With HSEsol, we obtain for the AgBS2(001) surface (space group C2/c) (11.6 Å film) a calculated band gap of 2.85 eV.

Calculations on GaAl5SbAs5 (space group Pmm2) with GGA-PBEsol yield a volume of 23.8 Å³ per atom.

With r²SCAN, we obtain for Co3LiGa2 (space group P4/mmm) (remark: doubtful) a volume of 11.5 Å³ per atom.

Calculations on silicon incorporated on the gallium sublattice (Si_Ga) in Ru2GaB (space group P21/m) (1 in 8) with GGA-PBEsol yield a substitution energy of -0.53 eV.

With GGA-PBEsol, we obtain for neutral antisite gallium on the rhodium sublattice (Ga_Rh) in YRhGa (space group Pnma) (24-atom cell, from the pure elements) a formation energy of 0.57 eV.

With GGA-PBEsol, we obtain for Ag substituting for Cd (site 1 of 2) in Mg2CdZnO4 (space group Pm) (1 in 4) a substitution energy of 2.83 eV.

Calculations on Hf4Nb2Al3C3 (space group C2/c) with SCAN+rVV10 (remark: doubtful: it includes the strain energy of another functional's geometry) yield a formation energy of -0.74 eV per atom.

Calculations on neutral antisite phosphorus on the tellurium sublattice (P_Te) (site 2 of 2) in La4SnPTe2 (space group P2/m) (32-atom cell) with r2SCAN+SOC yield a density of states within about 0.4 eV of the Fermi level of 0.320 states/eV per atom.

Calculations on the Sc2Ag2Al(100) surface (space group Cmmm) (8.8 Å film) with r²SCAN yield a surface energy of 1.41 J/m².

With GGA-PBEsol, we obtain for a (11-20) film of CuO2Br (about 9 Å thick (on the ordered crystal's own axes)) a work function of 5.76 eV.

Calculations on indium incorporated on the silicon sublattice (In_Si) in SrCu2SiS4 (space group I-42m) (1 in 4) with r²SCAN yield a largest spin moment on one atom of 0.066 μB.

Calculations on Be2Zn3SSe4 (space group Imm2) with HSE yield a calculated band gap of 3.37 eV.